The As_C substitutional defect at a (0001) double Shockley SF (DSSF) with (6,2) stacking in SiC (silicon carbide) (space group P6<sub>3</sub>mc) (4H polytype, Zhdanov numbers counted towards the Si face, charge +1) was studied in PBEsol on rescaled r2SCAN geometries (VASP) (remark: not checked against measurements; uncertain by about 0.01 eV from the potential step across the fault), where its energy change on moving the guest from a bulk cubic site on its lower-energy side of the polar fault to the site nearest the fault plane (negative if bound) equals 0.184 eV and its energy change on moving the guest from a bulk cubic site on its lower-energy side of the polar fault to the lowest-energy site near the fault (negative if bound) equals 0.014 eV.

Within PBEsol on r2SCAN geometries, In on Ru's site at the top of the slip by 1/3[-12-10] on (10-10) in Ru (space group P63/mmc) (remark: not checked against measurements) is found to have a segregation energy at the site closest to the fault plane (negative = bound) of -0.755 eV.